Calculated properties

| crystal | space group | case | method | remark | result |
|---|---|---|---|---|---|
| tetragonal InAlP₂ | P4̄m2, No. 115 | Al-site Ge (Ge_Al) | HSE06 hybrid DFT | a charge may not be stable; this method missed its lab check | trap level Et − Ev (+/0) 1.92 eV; trap depth Ec − Et (+/0) 0.35 eV; trap level Et − Ev (0/-) 2.09 eV; trap depth Ec − Et (0/-) 0.17 eV |
| InGaZnO4 | P2/m | Li on Zn's site next to N on O's site, with its cations ordered, on the O site with 2 Ga + 2 Zn neighbours at a mean 2.03 Å, net spin 2 μB at charge +2 and 1 μB at charge +1, in a metastable form at charge +2 | r2SCAN meta-GGA | one charge is never the lowest (negative U); one charge would lose its carrier to a band; this method missed its lab check | trap level Et − Ev (2+/+) -0.06 eV; trap depth Ec − Et (2+/+) 1.85 eV |
| Ti_Mo-V_Te defect pair in a free-standing 2H-MoTe₂ monolayer | - | - | HSE06 hybrid DFT | such values missed their lab check | trap level Et − Ev (2+/+) -0.43 eV; trap depth Ec − Et (2+/+) 2.00 eV; ε(+2/+1) vs. vacuum -5.65 eV; trap level Et − Ev (+/0) 0.27 eV; trap depth Ec − Et (+/0) 1.30 eV |
| MgAl2O4 spinel | Fd-3m | Cd on Al's site | r²SCAN with HSE06 band edges + a polaron self-interaction correction | may be too deep; the host's gap may be too narrow; this method missed its lab check | trap level Et − Ev (0/-) 2.30 eV; trap depth Ec − Et (0/-) 4.89 eV |
| α-aluminum oxide | - | Ca–Zr complex (Ca_Al–Zr_Al), ground-state structure at each charge state q | HSE06 hybrid DFT | not checked against measurements | trap level Et − Ev (+/0) 0.70 eV; pressure dependence of the (+1/0) level above EV, d(ET − EV)/dP -4 meV/GPa; pressure coefficient of the energy separation from the (+1/0) level up to the CBM 55 meV/GPa |
| 4H-SiC | P63mc | F on C's site next to interstitial F, on the quasi-cubic site of C, net spin 1 μB at charge +1 and 0 μB at charge 0 | HSE06 hybrid DFT | - | trap level Et − Ev (+/0) 2.72 eV; trap depth Ec − Et (+/0) 0.42 eV |
| adatom of F on free-standing puckered monolayer GeSe | - | - | dielectric-dependent range-separated hybrid r²SCAN | one charge is never the lowest in HSE06 (negative U); such values missed their lab check | trap level Et − Ev (+/0) 1.14 eV; trap depth Ec − Et (+/0) 1.52 eV; ε(+1/0) vs. vacuum -4.38 eV; trap level Et − Ev (0/-) 0.94 eV; trap depth Ec − Et (0/-) 1.72 eV; ε(0/-1) vs. vacuum -4.58 eV |
| orthorhombic silicon carbodiimide nitride | Aea2, No. 41 | Si-site W (W_Si) | G0W0 from r²SCAN + r²SCAN relaxation energies | spin-orbit coupling matters here, and is left out; less sure for a partly filled d or f shell; the carriers may be the host's own; a charge may not be stable; the host's gap may be too narrow; not converged with the cell's size; not checked against measurements | trap level Et − Ev (-/2-) 5.04 eV |
| free-standing 2H-MoS₂ monolayer with Mg at the S site | - | - | HSE06 hybrid DFT | such values missed their lab check | trap level Et − Ev (2+/+) -0.37 eV; trap depth Ec − Et (2+/+) 2.59 eV; ε(+2/+1) vs. vacuum -6.75 eV; trap level Et − Ev (+/0) 0.60 eV; trap depth Ec − Et (+/0) 1.62 eV; ε(+1/0) vs. vacuum -5.77 eV |
| tetragonal hafnium orthosilicate | I4₁/amd, No. 141 | Hf-site Au (Au_Hf) | DD-RSH-CAM | spin-orbit coupling matters here, and is left out; less sure for a partly filled d or f shell; the carriers may be the host's own; a charge may not be stable | trap level Et − Ev (3+/2+) 0.86 eV; trap depth Ec − Et (3+/2+) 8.03 eV; trap level Et − Ev (2+/0) 1.74 eV; trap depth Ec − Et (2+/0) 7.15 eV |
| hexagonal La2O3 | P-3m1 | B on La's site | HSE06 hybrid DFT | r2SCAN misplaces the host's 4f levels; the carriers may be the host's own; a charge may not be stable; the host's gap may be too narrow | trap level Et − Ev (3+/2+) 0.81 eV; trap depth Ec − Et (3+/2+) 4.42 eV; trap level Et − Ev (2+/0) 1.27 eV; trap depth Ec − Et (2+/0) 3.96 eV |
| cubic InAl₃As₄ | P4̄3m, No. 215 | Co interstitial (Coᵢ), chemically ordered alloy | DD-RSH-CAM | a lower state may be missing; less sure for a partly filled d or f shell; this method missed its lab check | trap level Et − Ev (2+/+) 0.97 eV; trap depth Ec − Et (2+/+) 1.28 eV |